Calculated properties

DFT (PBEsol) predicts that Sn2HgO2Cl2 in C2/m (remark: doubtful) has a hole eff. mass (directional harmonic avg.) of 1.145 mₑ. hybrid DFT (HSE06) predicts that Ga2AlCd3As3Se3 in No. 8 has a hole eff. mass (directional harmonic avg.) of 0.183 mₑ and a ΔH_mix relative to CdAlAsSe (R3m) and CdGaAsSe (R3m) of 0.938 meV atom⁻¹. DFT (r2SCAN) predicts that KHI2 in No. 140 has a hole eff. mass (directional harmonic avg.) of 0.789 mₑ. r2SCAN+rVV10 predicts that FeSrO6I in No. 149 (remark: not the ground state; doubtful) has a hole eff. mass (directional harmonic avg.) of 4.148 mₑ. vdW-DF3-opt2 predicts that an atomically thin sheet of AlPSe3 in No. 146 (1-layer) has a hole eff. mass (directional harmonic avg.) of 0.344 mₑ. MS2 predicts that HgCd3Se2S2 in No. 38 has a hole eff. mass (directional harmonic avg.) of 0.179 mₑ and a ΔH_mix relative to Cd3HgS4 (Amm2) and Cd3HgSe4 (Amm2) of 5.252 meV atom⁻¹. DFT (LDA) gives Lu2SiGeO7 in No. 8 a hole eff. mass (directional harmonic avg.) of 2.794 mₑ. HSE12 gives PtSnS (platinum tin sulfide) in No. 29 (remark: doubtful) a hole eff. mass (directional harmonic avg.) of 0.474 mₑ.